Computed values

r2SCAN meta-GGA run on La4Rh in Pm finished: La 5d PDOS at EF (states/eV/La atom) = 1.03, La 4f PDOS at EF (states/eV/La atom) = 0.10, Rh 4d PDOS at EF (states/eV/Rh atom) = 0.25
r2SCAN meta-GGA run on cubic TaFe4Ru in F-43m finished: Im ε_inter at ħω = 3 eV = 15, Im ε_inter at ħω = 5 eV = 10